Calculated properties

compound  symmetry  theory  DOS within ~0.2 eV of E<sub>F</sub> [states/eV per atom]  average Fermi velocity [10⁵ m/s]  spin polarization ratio near the Fermi energy [%]  largest on-site spin moment [μB]
C<sub>2</sub>MnNb  Amm2, No. 38  DFT-PBEsol  0.530  3.564  -33.60  0.896